Simulation summary

formula & theory & remark & result \\
\hline
crystalline Ti$_{3}$Ta/Al$_{2}$O$_{3}$ stack, with 4.5 interfacial O atoms per nm² & r2SCAN with HSE06 band edges & a learned potential made the glass; doubtful & p-type SBH 4.486 eV \\
Pt$_{2}$Ge(10$\bar{1}$0) [P$\bar{6}$2m]/MoP$_{2}$(021) [Cmc2$_{1}$] interface & r2SCAN+rVV10 & - & W$_{sep}$ 2.99 J m⁻²; shortest film–substrate distance 2.29 angstrom; Φ(Pt$_{2}$Ge) − Φ(MoP$_{2}$) 0.31 eV \\